Within r2SCAN, LiNb4S8 (R3m, No. 160) (remark: the magnetic order is undecided) is found to have a net spin moment of 0.14 μB/atom.
Within r2SCAN+U+rVV10, MnCrSeO6 (P2_12_12, No. 18) is found to have a net spin moment of 0.00 μB/atom.